{"formula": "reaction Al(CH3CH(CH2)CH3)(Me-amd)* → Al(Me-amd)* + CH3CH(CH2)CH3* on Al-terminated Ni2Al3(10-11)", "case": "Me-amd: N,N'-dimethylacetamidinate", "xc": "rev-vdW-DF2", "d(Al–C) at the transition state for the bond being cleaved [Å]": 2.43, "absolute value of the transition-state imaginary frequency, frozen slab [cm-1]": 532, "ZPE correction to the forward barrier [eV]": -0.06}
{"formula": "HfZrO4", "sg": "P-1", "case": "interstitial Pd, an ordered alloy", "xc": "hybrid DFT (HSE06)", "remark": "a lower state may be missing; this method missed its lab check", "lowest charge state that is stable [e]": -2}
{"formula": "tungsten diselenide", "case": "W recoil, 2H, PKA with 6 Se neighbours, 150 atoms, T = 0 K, r2SCAN+rVV10 lattice, ≈3° from the reverse of one bond vector, 42° from the closest bond vector, θ_c = 47°, passing 1.4 Å from the Se atom 3.9 Å ahead", "xc": "r2SCAN molecular dynamics", "remark": "not checked against measurements; run without spin, though a magnetic state lies lower", "total formation energy of the relaxed defects left by a recoil of 24.8 eV [eV]": 9.78}
{"formula": "gaseous Mo(PMe3)", "case": "name: (trimethylphosphine)molybdenum", "xc": "PBE0-D3(BJ)//ωB97X-D3(BJ)", "remark": "not checked against measurements", "E(neutral) − E(anion) at the optimised anion geometry (weakly bound fragments) [eV]": 0.50}